Simulation summary

Task: estimate the DFT-HSE06 result for a neutral Sn self-interstitial in trigonal Zr6PdSn2 intermetallic [#157] (27-atom cell).
Answer: density of states within about 0.4 eV of the Fermi level 0.588 states/eV per atom

Task: estimate the N12 result for orthorhombic CrSi2 (chromium disilicide) [#70].
Answer: theoretical gap between filled and empty levels 0.092 eV